DFT results

Crystal & Symmetry & Method & Theoretical energy band gap [eV] & experiment \\
\hline
As2O3 & C2, monoclinic & DFT-HSE06 & 4.7 & As2O3 (monoclinic, P21/c): band gap 4.0 eV \\